First-principles data

Al_i at the interstitial-type Frank partial in silicon (space group Fd3̄m) (Burgers vector 1/3⟨111⟩, line along ⟨110⟩, fault plane (111), core structure: 5/7 ring, with every atom fourfold, one defect per 15.4 Å of line) was studied in dielectric-dependent r2SCAN hybrid on r2SCAN geometries (remark: the same calculation in r2SCAN missed its lab check), where its binding energy to the dislocation (positive = attractive) for a mid-gap Fermi level, charge state -1 at the core and +1 in the bulk equals 1.58 eV.